DFT results

## the reaction cyclo[C(CH3)(SiI2)CHCHCHCH]* → (MeCp)* + SiI2* on Si-terminated ZrSi2(021) (axes c < a < b)
rev-vdW-DF2 results
d_TS(C-Si), breaking bond: 2.55 Å
modulus of the imaginary harmonic frequency of the transition structure on a rigid slab: 145 cm^-1
net atomic Bader charges summed over the adsorbate in the transition state: -0.99 e
zero-point vibrational energy correction to the forward reaction barrier: -0.07 eV

## dissociation of adsorbed SiCl2CH3 into adsorbed CH3 and SiCl2 on the (110) surface of tetragonal MoSi2, Mo/Si-terminated
rev-vdW-DF2 results
d_TS(C-Si), breaking bond: 2.50 Å
modulus of the imaginary harmonic frequency of the transition structure on a rigid slab: 180 cm^-1
net atomic Bader charges summed over the adsorbate in the transition state: -0.59 e
zero-point vibrational energy correction to the forward reaction barrier: -0.02 eV

## reaction SiH3CH3* → CH3* + SiH3* on Si-terminated C54-TiSi2(111) precovered with 10.3 CH3 per nm², supercell area of 1.36 nm²
rev-vdW-DF2 results
remark: the layer has a lower arrangement that the search missed; the surface itself rearranges; counts from the reactant's rearranged layer; may include a further rebuilding of the surface; the barrier may be too low, as DFT didn't follow the whole path
d_TS(C-Si), breaking bond: 2.53 Å
modulus of the imaginary harmonic frequency of the transition structure on a rigid slab: 440 cm^-1
net atomic Bader charges summed over the adsorbate in the transition state: -0.29 e
zero-point vibrational energy correction to the forward reaction barrier: -0.09 eV